DFT results

Compound  Symmetry  measured  Theory  Heat of formation [eV atom⁻¹]
TaNi₂Zn  Fm3̄m, No. 225  -  r2SCAN  -0.26
gamma-Nb₄N₃  -  -  r2SCAN  -1.14
Ba₅CaGa₂N₆  P1, No. 1  -  r2SCAN  -0.70
Sm6Bi2O7  P-4m2  -  r²SCAN+rVV10  -3.15
CsCl-type MgPd  Pm3̄m, No. 221  -  r2SCAN  -0.73
ErCoB₄  Pbam, No. 55  -  r2SCAN  -0.64
Ag₃Au₃Sn₁₀P₁₂  R3m, No. 160  -  r²SCAN+rVV10  -0.05
Co3TiO8  P21/c  -  r²SCANh  -1.57
Bi17As2  R3m  -  r²SCAN+rVV10  0.01
YScTe₂Se₂  C2/c, No. 15  -  r2SCAN  -1.53
La₂O₂Te₅  Cmcm, No. 63  -  rev-vdW-DF2  -1.64
In8Sn2O15  C2/c  -  HSE06  -1.50
SrPt  P6₃/mmc, No. 194  -  r²SCAN+rVV10  -0.85
BiSb₃O₆  P2₁3, No. 198  -  HSE06  -1.14
Ga₃SeS₂  C2/m, No. 12  -  HSE06+D3  -0.70
Na₂TaWO₆  R32, No. 155  -  r2SCAN  -2.58
LiN₂  R3̄m, No. 166  -  vdW-DF3-opt2  -0.39
TiNbAlB6  P-6m2  -  r2SCAN  -0.64
Hf4GeN3  P63/mmc  -  r²SCAN+rVV10  -1.61
NbVZn4Ga2  P4/mmm  -  r2SCAN  -0.24
MgGa₂Te₂Se₂  R3̄m, No. 166  -  r²SCAN+rVV10  -0.79
Sr₂RhCd  P2₁/m, No. 11  -  r2SCAN  -0.30
Cs₃RbPb₂Si₂  P1, No. 1  -  HSE06  -0.16
Li₂Ge₂TeSe₂  R3̄m, No. 166  -  r²SCAN+rVV10  -0.60
Fe5TiO9  Cc  -  r2SCAN  -1.97
yuanjiangite (AuSn)  -  formation enthalpy = -30.5 kJ/mol (hexagonal, 298 K)  r2SCAN  -0.13
NaVO₃  Pm, No. 6  NaVO3 (C2/c): formation enthalpy = -1147.7 kJ/mol, or -2.379 eV/atom (298 K)  r²SCAN+U  -2.32
Hf₃W₂Si₃B  P6₃/mcm, No. 193  -  r2SCAN  -0.68
GaGe  P3̄m1, No. 164  -  r2SCAN  0.19
Cs₂Ni₂(SeO₄)₃  P2₁3, No. 198  -  r²SCAN+U  -1.22
Sb₂S₅  P2₁, No. 4  -  r²SCAN+rVV10  -0.16
RbAl₃GeSb₂  C2/c, No. 15  -  HSE06  -0.19